Computed values

compound	system	functional	remark	ΔE_vac (P+ surface minus P− surface) [eV]
a free-standing (001) film of 6 cation layers cut from polar orthorhombic (Pca21) Hf0.5Zr0.5O2	polar axis c, Hf and Zr in alternate planes, with 1 HCl taken up on each face per 26 Å² cell, faces named by its polarization as cut	r2SCAN on r2SCAN+rVV10 geometries	not checked against measurements; the film left that phase as it relaxed, and what it became depends on the search; sensitive to the arrangement of H	0.41